Simulation summary

[r²SCAN] O vacancy with added NH near the interface of amorphous SiO2 on amorphous InGaZnO4, 2.2 angstroms inside the InGaZnO4 (amorphous) from interface 1 (remark: one site in one model; shallow levels aren't counted; the passivant doesn't stay bonded at the defect; a nearby site is lower; a lower state of another sort isn't counted; includes a wider rearrangement of the stack; a more oxidized form may be more stable): stable charge state at the VBM of amorphous InGaZnO4 = 6 e, most stable charge state when EF lies at the CBM of a-InGaZnO4 = 0.00 e
[HSE] interstitial F near the a-Al2O3/a-InGaZnO4 interface, site in a-Al2O3 at 0.2 Å from interface no. 1, coordinated by 2 Al in the +1 state and by 3 Al in the -1 state (remark: one site in one model; shallow levels aren't counted; includes a wider rearrangement of the stack; the defect moves or rebonds away from this site): stable charge state at the VBM of amorphous InGaZnO4 = 1 e, most stable charge state when EF lies at the CBM of a-InGaZnO4 = -1 e